Simulation summary

Compound, Space group, System, Theory, Volume [Å³/atom]
monoclinic calcium orthovanadate, "C2/m, #12", -2.25% strain applied along the [010] axis, DFT (PBEsol), 12.7